First-principles data

Crystal & Theory & Remark & Result \\
\hline
monoclinic CoGe(110)/monoclinic ZrS$_3$(001) interface & r2SCAN+rVV10 & this method failed a lab check: work of separation & work of separation W$_{sep}$ 1.56 J/m^2 \\
Fm-3m Ir2P(100) on Pm-3m RbCaF3(100) & r2SCAN+rVV10 & this method failed a lab check: work of separation & work of separation W$_{sep}$ 0.822 J/m^2 \\
F-43m CdSe(110) on Fm-3m CaF2(110) & r2SCAN+rVV10 & - & work of separation W$_{sep}$ 0.301 J/m^2; closest atomic contact across the interface 2.26 Å; interface dipole potential step ΔV 1.03 eV \\
tetragonal InGaP$_2$(001) [zincblende (100)]/emplectite BiCuS$_2$(001) interface & r2SCAN+rVV10 & - & work of separation W$_{sep}$ 0.766 J/m^2; closest atomic contact across the interface 2.22 Å; interface dipole potential step ΔV -0.108 eV \\